lithium oxide (010) (space group Pnma), film 7.7 angstroms in thickness / PBEsol / surface energy 0.88 J/m²
Rb<sub>2</sub>KTcO<sub>4</sub> (100) (space group I-4), film 9.5 angstroms in thickness / WC / ionisation energy 2.51 eV
Mg5Cu4Zn (space group P4/mmm) / MACE-MPA-0 (machine-learned potential) / lowest q = 0 optical phonon frequency ν<sub>opt</sub> (minus sign if imaginary) 66.07 cm⁻¹
magnesium sulfate (110) (space group I4<sub>1</sub>/amd), film 4.7 angstroms in thickness / HISS / electron affinity 2.11 eV
V<sub>3</sub>W (space group Fm-3m), neutral point defect v<sub>V</sub> (next to 4 V and 4 W), 32-atom cell, W-rich growth conditions / SG4 (remark: doubtful: it includes the strain energy of another functional's geometry) / energy of formation 3.29 eV
Ca<sub>3</sub>Mg<sub>2</sub>In<sub>3</sub> (010) (space group Immm), film 12.3 angstroms in thickness / LDA / E<sub>vac</sub> − E<sub>F</sub> 2.70 eV
Ta<sub>2</sub>Se (space group P4/nmm), point defect Au<sub>Ta</sub> (14-fold site), substitution level 1/16 / HSE06+D3(BJ) / ΔE<sub>sub</sub> 1.52 eV
Ti<sub>2</sub>Pt<sub>9</sub>Ge (space group P4/mmm), neutral point defect O<sub>i</sub>, 24-site supercell, all Δμ = 0 relative to the elemental phases / MACE-MPA-0 (machine-learned potential) / energy of formation 3.66 eV
Ba<sub>2</sub>P<sub>7</sub>Br (space group P2<sub>1</sub>/m), point defect Ge<sub>P</sub> (site 5 of 5), substitution level 1/28 / r2SCAN / total magnetic moment per cell 1 μB / maximum atom-resolved spin moment 0.224 μB
monoclinic Cu<sub>2</sub>SiS<sub>3</sub> (space group Cc), vanadium substitutional on silicon, dopant: V, 25% / r2SCAN50 / total magnetic moment per cell 1 μB / maximum atom-resolved spin moment 1.809 μB
ZrCrB (space group P4/nmm) / r2SCAN / a 3.374 Å / unit-cell parameter c 6.781 Å
Ag4SnSb (space group P4/mmm), (110) surface, 5.2 Å film / PBEsol / density of electronic states g(E) within roughly 0.2 eV on either side of the Fermi level 0.448 states/eV per atom
AlB2-type MgB2 (space group P6/mmm), Y substituting for Mg, 1 in 8 / r2SCAN+SOC / ΔE<sub>sub</sub> -1.26 eV
paratellurite (tellurium dioxide), (101) slab, film 8.1 angstroms in thickness / TM (remark: doubtful: it includes the strain energy of another functional's geometry) / surface energy 0.45 J/m²
ytterbium(II) bromide (001) (space group Pnnm), film 10.6 angstroms in thickness / SCAN+rVV10 (remark: 4f levels left out) / ionisation energy 6.77 eV
SnGe3SeTe3 (space group Cm), Al substituting for Ge (site 3 of 3), 1 in 18 / r2SCAN / a 14.10 Å / unit cell dimension b 4.218 Å / unit-cell parameter c 7.818 Å / average of the 6 shortest interatomic distances from the doping site 2.853 Å / volume change per atom -0.677 %
barium zinc pyrophosphate (space group P-1), point defect Sr<sub>Ba</sub>, substitution level 1/4 / r2SCAN+D4 (remark: doubtful: it includes the strain energy of another functional's geometry) / ΔE<sub>sub</sub> 0.22 eV
RbNa<sub>2</sub>AsCl<sub>6</sub> (space group R-3) / PBEsol / average volume per atom 30.1 Å^3/atom
PtAgF<sub>6</sub> (space group R-3), neutral point defect H<sub>i</sub>, 32-site supercell, all Δμ = 0 relative to the elemental phases / PBEsol / energy of formation -1.57 eV
Mg2Rh2Zn (space group P4/mbm), neutral Mg interstitial, 40-atom cell / OFR2 / density of electronic states g(E) within roughly 0.4 eV on either side of the Fermi level 0.390 states/eV per atom
AgAu<sub>8</sub>Cu<sub>6</sub> (space group R-3) / PBEsol / crystal density 14.29 g/cm3 / mean nearest-neighbor separation 2.563 Å / a 7.304 Å / unit-cell parameter c 15.58 Å / average distance from Au to its 6 nearest neighbors 2.636 Å / average distance from Ag to its 6 nearest neighbors 2.587 Å
BaAu<sub>2</sub>Ga<sub>2</sub> (space group P4/nmm), neutral point defect V<sub>Ga</sub> (5-fold site), supercell of 40 atoms / r2SCAN+SOC / density of electronic states g(E) within roughly 0.4 eV on either side of the Fermi level 0.484 states/eV per atom
La2Pt3HgSn4 (space group P-4m2) / r2SCAN / density of electronic states g(E) within roughly 0.4 eV on either side of the Fermi level 0.372 states/eV per atom
Co<sub>2</sub>Pd<sub>2</sub>Ni (110) (space group I4mm), film 3.7 angstroms in thickness / r2SCAN / net spin moment 1.10 Bohr magnetons per atom